Simulation summary

AlVO4 (space group Cmcm) by PET-MAD-S 1.6 (machine-learned potential) -> B_0 121 GPa
CaRhNiSn2 (space group I-4m2) by DFT (PBEsol) -> B_0 80 GPa
cubic GeIrTa (space group F-43m) by DFT (PBEsol) -> B_0 217 GPa
tetragonal Al2CuTi (space group P4/mmm) by HSE06 hybrid DFT -> B_0 122 GPa
trigonal I2SeSr2 (space group P-3m1) by vdW-DF2 -> B_0 17 GPa
NbRuIrMo (space group Pmmm) by HSE06 hybrid DFT -> B_0 300 GPa
orthorhombic CuPtSc (space group Cmcm) by PET-OMat-S (machine-learned potential) -> B_0 130 GPa
B2NP (space group I-42d) by GFN1-xTB (tight binding) -> B_0 243 GPa
ZrTi2Si6 (space group C222) by DFT (PBEsol) -> B_0 148 GPa
trigonal Cd3Pt2 (space group P-3m1) by PET-OMat-S (machine-learned potential) -> B_0 101 GPa
triclinic ordered BeZn0.75Cd0.25Se2 (space group P1) by MACE-MPA-0 (machine-learned potential) -> B_0 65 GPa
monoclinic AgAu3In2Pd6 (space group Cm) by PET-MAD-S 1.6 (machine-learned potential) -> B_0 127 GPa
orthorhombic AgO4PSr (space group Cmcm) by DFT (PBEsol) -> B_0 93 GPa
rhombohedral BiLu2Te (space group R-3m) by SevenNet-l3i5 (machine-learned potential) -> B_0 47 GPa
tetragonal ordered CdCuAs0.75P0.25 (space group I4mm) by DFT (PBEsol) -> B_0 91 GPa
trigonal Al6AsSb5 (space group P3m1) by PET-OMAD-S (machine-learned potential) -> B_0 53 GPa